PET-MAD-S 1.6 (machine-learned potential) gives Sr₂PtAg (R3m) a stiffness matrix element C44 of 12.14 GPa, a νH of 0.330, a polycrystalline longitudinal sound velocity of 3.081 km s⁻¹, a transverse elastic wave velocity in the polycrystal of 1.552 km s⁻¹ and a θD from the mean sound velocity of 158.2 K.

PET-OMat-S (machine-learned potential) predicts that Ba₂CoNaN (P4/mmm) has a stiffness matrix element C44 of 17.38 GPa, a νH of 0.336, a polycrystalline longitudinal sound velocity of 3.680 km s⁻¹, a transverse elastic wave velocity in the polycrystal of 1.828 km s⁻¹ and a θD from the mean sound velocity of 206.5 K.

MACE-MPA-0 (machine-learned potential) predicts that CuRhF₆ (P3̄1c) has a stiffness matrix element C44 of 23.15 GPa, a νH of 0.225, a polycrystalline longitudinal sound velocity of 3.799 km s⁻¹, a transverse elastic wave velocity in the polycrystal of 2.263 km s⁻¹ and a θD from the mean sound velocity of 319.8 K.

MACE-MPA-0 (machine-learned potential) predicts that Nb₄Ta₃Mo₂ (P3̄m1) (on the lattice of Nb4W3Mo2) has a stiffness matrix element C44 of 65.40 GPa, a νH of 0.431, a polycrystalline longitudinal sound velocity of 5.098 km s⁻¹, a transverse elastic wave velocity in the polycrystal of 1.777 km s⁻¹ and a θD from the mean sound velocity of 234.4 K.

SevenNet-l3i5 (machine-learned potential) predicts that In₃Ga₂As₂Sb₃ (R3m) has a stiffness matrix element C44 of 14.54 GPa, a νH of 0.332, a HV (empirical estimate) of 2.305 GPa, a polycrystalline longitudinal sound velocity of 3.388 km s⁻¹, a transverse elastic wave velocity in the polycrystal of 1.700 km s⁻¹ and a θD from the mean sound velocity of 179.9 K.

PBEsol predicts that CsBaP (F4̄3m) has a stiffness matrix element C44 of 3.43 GPa, a median photon energy hν for optical transitions of 3.054 eV, a νH of 0.371, a polycrystalline longitudinal sound velocity of 2.723 km s⁻¹, a transverse elastic wave velocity in the polycrystal of 1.233 km s⁻¹ and a θD from the mean sound velocity of 121.1 K.

PBEsol gives VMo3 (Fm-3m) (at 5 GPa) a stiffness matrix element C44 of 96.61 GPa, a νH of 0.316, a polycrystalline longitudinal sound velocity of 6.731 km s⁻¹, a transverse elastic wave velocity in the polycrystal of 3.489 km s⁻¹ and a θD from the mean sound velocity of 477.6 K.

PET-MAD-S 1.6+D3(BJ) (machine-learned potential) gives CaAgTeBr (R3̄m) a stiffness matrix element C44 of 13.19 GPa and a νH of 0.301.

EAM (force field) predicts that Au₄Ni (I4/mmm) has a stiffness matrix element C44 of 49.81 GPa, a νH of 0.405, a polycrystalline longitudinal sound velocity of 3.373 km s⁻¹, a transverse elastic wave velocity in the polycrystal of 1.348 km s⁻¹ and a θD from the mean sound velocity of 181.1 K.

PET-MAD-S 1.6 (machine-learned potential) gives Ta₂SiC (P6₃/mmc) a stiffness matrix element C44 of 158.1 GPa, a νH of 0.298, a polycrystalline longitudinal sound velocity of 5.172 km s⁻¹, a transverse elastic wave velocity in the polycrystal of 2.772 km s⁻¹ and a θD from the mean sound velocity of 384.9 K.

PET-OMat-S (machine-learned potential) gives CoCuAl (P3m1) a stiffness matrix element C44 of 60.96 GPa, a νH of 0.313, a polycrystalline longitudinal sound velocity of 5.557 km s⁻¹, a transverse elastic wave velocity in the polycrystal of 2.901 km s⁻¹ and a θD from the mean sound velocity of 414.6 K.

MACE-MPA-0 (machine-learned potential) gives Cd₂SeO (P4̄m2) a stiffness matrix element C44 of 16.37 GPa, a νH of 0.401, a polycrystalline longitudinal sound velocity of 3.496 km s⁻¹, a transverse elastic wave velocity in the polycrystal of 1.421 km s⁻¹ and a θD from the mean sound velocity of 170.5 K.

r2SCAN predicts that Fe₂PtAlC (P4/mmm) (remark: doubtful) has a stiffness matrix element C44 of 38.83 GPa, an orbital magnetic moment of the most magnetic element of 0.017 Bohr magnetons, a νH of 0.380, a polycrystalline longitudinal sound velocity of 5.145 km s⁻¹, a transverse elastic wave velocity in the polycrystal of 2.265 km s⁻¹ and a θD from the mean sound velocity of 331.2 K.

MACE-MPA-0 (machine-learned potential) predicts that La₂SmAg (I4/mmm) (remark: not the ground state) has a stiffness matrix element C44 of 25.71 GPa, a νH of 0.274, a polycrystalline longitudinal sound velocity of 3.000 km s⁻¹, a transverse elastic wave velocity in the polycrystal of 1.675 km s⁻¹ and a θD from the mean sound velocity of 175.9 K.

PET-MAD-S 1.6 (machine-learned potential) gives SrMg2Au2Si2 (R-3m) a stiffness matrix element C44 of 31.57 GPa, a νH of 0.259, a polycrystalline longitudinal sound velocity of 4.290 km s⁻¹, a transverse elastic wave velocity in the polycrystal of 2.447 km s⁻¹ and a θD from the mean sound velocity of 294.6 K.

PET-OMat-S (machine-learned potential) predicts that LaIr₂GeSi (I4mm) has a stiffness matrix element C44 of 88.37 GPa, a νH of 0.237, a polycrystalline longitudinal sound velocity of 4.678 km s⁻¹, a transverse elastic wave velocity in the polycrystal of 2.745 km s⁻¹ and a θD from the mean sound velocity of 343.4 K.

PBEsol gives cinnabar CdTe (P3₁21) a stiffness matrix element C44 of 18.93 GPa, a νH of 0.337, a polycrystalline longitudinal sound velocity of 3.252 km s⁻¹, a transverse elastic wave velocity in the polycrystal of 1.612 km s⁻¹ and a θD from the mean sound velocity of 172.6 K. Experiment gives CdTe (sphalerite, F-43m) a Debye temperature of 164 K (0 K). Experiment gives CdTe (zincblende, F-43m) a Poisson's ratio of 0.41, a longitudinal speed of sound of 3.35 km/s and a transverse speed of sound of 1.7 km/s (300 K).

MACE-MPA-0 (machine-learned potential) gives Ru2Ge (P-62m) a stiffness matrix element C44 of 109.3 GPa, a νH of 0.360, a polycrystalline longitudinal sound velocity of 5.552 km s⁻¹, a transverse elastic wave velocity in the polycrystal of 2.594 km s⁻¹ and a θD from the mean sound velocity of 355.4 K.

SevenNet-l3i5 (machine-learned potential) gives Co₇RhNi₂ (P3m1) a stiffness matrix element C44 of 58.35 GPa, a νH of 0.348, a polycrystalline longitudinal sound velocity of 5.662 km s⁻¹, a transverse elastic wave velocity in the polycrystal of 2.732 km s⁻¹ and a θD from the mean sound velocity of 407.2 K.

MACE-MPA-0 (machine-learned potential) gives NiAs-type IrSn (P6₃/mmc) a stiffness matrix element C44 of 91.45 GPa, a νH of 0.352, a polycrystalline longitudinal sound velocity of 4.320 km s⁻¹, a transverse elastic wave velocity in the polycrystal of 2.063 km s⁻¹ and a θD from the mean sound velocity of 254.7 K.

SevenNet-l3i5 (machine-learned potential) predicts that Pb₂LaTaO₆ (R3̄) has a stiffness matrix element C44 of 41.21 GPa, a νH of 0.337, a polycrystalline longitudinal sound velocity of 3.917 km s⁻¹, a transverse elastic wave velocity in the polycrystal of 1.944 km s⁻¹ and a θD from the mean sound velocity of 258.1 K.

PET-MAD-S 1.6+D3(BJ) (machine-learned potential) predicts that PoBiBr (P3m1) has a stiffness matrix element C44 of 13.30 GPa and a νH of 0.295.

SevenNet-l3i5 (machine-learned potential) predicts that TaCr3Al2C2 (P3m1) has a stiffness matrix element C44 of 66.73 GPa, a νH of 0.326, a polycrystalline longitudinal sound velocity of 6.032 km s⁻¹, a transverse elastic wave velocity in the polycrystal of 3.065 km s⁻¹ and a θD from the mean sound velocity of 444.9 K.

MACE-MPA-0 (machine-learned potential) gives Ru₃Ge (P6₃/mmc) a stiffness matrix element C44 of 41.25 GPa, a νH of 0.399, a polycrystalline longitudinal sound velocity of 5.630 km s⁻¹, a transverse elastic wave velocity in the polycrystal of 2.305 km s⁻¹ and a θD from the mean sound velocity of 321.9 K.

SevenNet-l3i5 (machine-learned potential) predicts that MnCo₈ (I4/mmm) has a stiffness matrix element C44 of 134.9 GPa, a νH of 0.137, a polycrystalline longitudinal sound velocity of 4.468 km s⁻¹, a transverse elastic wave velocity in the polycrystal of 2.897 km s⁻¹ and a θD from the mean sound velocity of 427.0 K.

PET-OMat-S (machine-learned potential) gives In₆AlN₇ (I4/mmm) a stiffness matrix element C44 of 123.3 GPa, a νH of 0.251, a polycrystalline longitudinal sound velocity of 6.088 km s⁻¹, a transverse elastic wave velocity in the polycrystal of 3.511 km s⁻¹ and a θD from the mean sound velocity of 499.9 K.

HSE06 gives ordered Cd₀.₂₅Hg₀.₇₅S (P4̄3m) (on the lattice of MgHg3S4) a stiffness matrix element C44 of 25.46 GPa, a νH of 0.386, a polycrystalline longitudinal sound velocity of 3.603 km s⁻¹, a transverse elastic wave velocity in the polycrystal of 1.551 km s⁻¹ and a θD from the mean sound velocity of 178.2 K.

PET-OMAD-S (machine-learned potential) predicts that LuNbN₂ (P6₃/mmc) has a stiffness matrix element C44 of 171.5 GPa, a νH of 0.200, a polycrystalline longitudinal sound velocity of 6.426 km s⁻¹, a transverse elastic wave velocity in the polycrystal of 3.934 km s⁻¹ and a θD from the mean sound velocity of 576.3 K.

MACE-MPA-0+D3(BJ) (machine-learned potential) gives Sr₃TiGeO₇ (I4mm) a stiffness matrix element C44 of 82.17 GPa, a νH of 0.247, a polycrystalline longitudinal sound velocity of 6.942 km s⁻¹, a transverse elastic wave velocity in the polycrystal of 4.026 km s⁻¹ and a θD from the mean sound velocity of 570.8 K.

PET-MAD-S 1.6 (machine-learned potential) gives Ba₅SrLa₂Zn₈ (I4/mmm) a stiffness matrix element C44 of 17.53 GPa, a νH of 0.263, a polycrystalline longitudinal sound velocity of 3.117 km s⁻¹, a transverse elastic wave velocity in the polycrystal of 1.767 km s⁻¹ and a θD from the mean sound velocity of 186.0 K.

PET-MAD-S 1.6 (machine-learned potential) gives CdGa₄Sb₄Se (R3m) a stiffness matrix element C44 of 22.94 GPa, a νH of 0.272, a polycrystalline longitudinal sound velocity of 3.865 km s⁻¹, a transverse elastic wave velocity in the polycrystal of 2.165 km s⁻¹ and a θD from the mean sound velocity of 233.7 K.

SevenNet-l3i5 (machine-learned potential) gives Fe₄CoZn₅ (P4/mmm) a stiffness matrix element C44 of 75.36 GPa, a νH of 0.354, a polycrystalline longitudinal sound velocity of 5.299 km s⁻¹, a transverse elastic wave velocity in the polycrystal of 2.521 km s⁻¹ and a θD from the mean sound velocity of 362.4 K.